We ran RPBE on RuIr2Si6 (ruthenium iridium silicide) (I4/mmm) (on the lattice of RuCo2Si6) and found that its theoretical band gap is 0.00 eV.